Simulation summary

Within HSE06, K on Si's site in Si2CN4 (space group Aea2) is found to have a distance from the K atom to its nearest neighbour, N (charge -2) of 2.53 Å, a displacement of the K atom from the lattice site (charge -2) of 1.61 Å, a distance from the K atom to its nearest neighbour, N (charge -3) of 2.50 Å and a displacement of the K atom from the lattice site (charge -3) of 1.34 Å.
K at the Al position in ordered Ga₀.₁₂₅Al₀.₈₇₅N (space group Cm) (alloy with ordered site occupancy, 2a crystallographic site with 4 adjacent nitrogen atoms, 1.90 Å away on average) was studied in r2SCAN, where its distance from the K atom to its nearest neighbour, N (charge -1) equals 2.28 Å, its displacement of the K atom from the lattice site (charge -1) equals 0.20 Å, its distance from the K atom to its nearest neighbour, N (charge -2) equals 2.37 Å and its displacement of the K atom from the lattice site (charge -2) equals 0.13 Å.